CuGaTi$_{2}$O$_{6}$ (R3), Sn$_{Ga}$, 1 out of 4 by GGA-PBE => energy of substitution 1.66 eV
Li$_{2}$FeCoP$_{2}$ (P$\bar{4}$m2), Na$_{Li}$, 1 out of 8 by SevenNet-l3i5 (machine-learned potential) => energy of substitution 0.69 eV
MgYAg (P31m), Zr$_{Y}$, 1 out of 9 by r2SCAN+D3(BJ)-ATM (remark: doubtful: it includes the strain energy of another functional's geometry) => energy of substitution 1.01 eV
Hf3ZrS5Se3 (Pm), I substituting for S (site 3 of 5), 1 in 10 by GGA-PBE (remark: doubtful: it includes the strain energy of another functional's geometry) => energy of substitution 0.85 eV
Al$_{8}$As$_{7}$Sb (C2), Sn$_{Al}$ (site 2 of 4), 1 out of 16 by PBEsol+D3(BJ) (remark: doubtful: it includes the strain energy of another functional's geometry) => energy of substitution 1.39 eV
MgCdZn$_{2}$O$_{4}$ (Pmm2), In$_{Cd}$, biaxial ε$_{∥}$ = -3% on (100) ≡ {100}_tet, doping level 1/4 by PET-MAD-S 1.6 (machine-learned potential) => energy of substitution -0.76 eV
Zn$_{6}$S$_{5}$Se (P3m1), Cd$_{Zn}$ (site 2 of 6), 1 out of 18 by DFT-LDA (remark: doubtful: it includes the strain energy of another functional's geometry) => energy of substitution 0.54 eV
HgSb2O6 (P-31m), Si substituting for Sb, 1 in 6 by SevenNet-l3i5 (machine-learned potential) => energy of substitution -2.12 eV
CdZn$_{2}$S$_{3}$ (I$\bar{4}$m2), Cl$_{S}$ (next to 2 Cd and 2 Zn), 1 out of 15 by r²SCAN => energy of substitution 1.41 eV
ZrSnS3Se (P3m1), Bi substituting for Sn, 1 in 4 by DFT-LDA (remark: doubtful: it includes the strain energy of another functional's geometry) => energy of substitution 1.26 eV
HfZr$_{3}$O$_{8}$ (P$\bar{4}$m2), Nb$_{Zr}$ (site 2 of 2), 1 out of 12 by GGA-PBE => energy of substitution 3.27 eV
Pt$_{2}$STe$_{2}$Se (P3m1), P$_{S}$, 1 out of 4 by PET-OMat-S (machine-learned potential) (remark: doubtful: it includes the strain energy of another functional's geometry) => energy of substitution 0.20 eV